{"formula": "YZrAs2", "sg": "R-3m", "xc": "r²SCAN", "occupied As 4p band centre relative to E_F [eV]": -3.50}
{"formula": "Ho5Re2O12", "sg": "C2/m", "xc": "r²SCAN", "net magnetic moment excluding 4f moments [μB per formula unit]": 1, "magnetization excluding 4f moments [T]": 0.048}
{"formula": "iron titanium oxide Fe11TiO16", "sg": "#58", "xc": "r2SCAN+U", "saturation magnetisation μ_0M_s [T]": 0.39}
{"formula": "Y2Ir2Sn", "sg": "C2/c", "xc": "r²SCAN", "real relative permittivity (n² − k²) at 633 nm": 3.4, "dielectric loss factor ε″ at 633 nm wavelength": 17}